{"formula": "O interstitial near the amorphous HfO2/monolayer WS2 interface", "case": "0.1 Å into the monolayer WS2 from interface 1, bonded to 1 S at charge 0, bonded to 1 H + 1 Hf at charge -2", "xc": "TASK", "remark": "one site in one model; a metastable level in HSE06; the defect moves or rebonds away from this site; the same calculation in HSE06 missed its lab check", "trap energy above the valence band of 1L WS2, -1/-2 transition [eV]": 0.15}